Computed values

Formula, Case, Method, Remark, Average distance from Sr to its bonded neighbors [Å], Minimum first-shell bond length R_min of Sr [Å], Effective CN of Sr atoms, Largest deviation of Sr from its ideal lattice site [Å], Average distance from La to its bonded neighbors [Å], Minimum first-shell bond length R_min of La [Å]
Sr5Ti4O13 in the Ruddlesden-Popper structure with lanthanum and sodium dopants on strontium sites (1 La and 1 Na in 2 formula units), "stress-free P1 structure, lowest-energy arrangement identified", r2SCAN+rVV10, not checked against measurements, 2.698, 2.426, 10.2, 0.17, 2.661, 2.495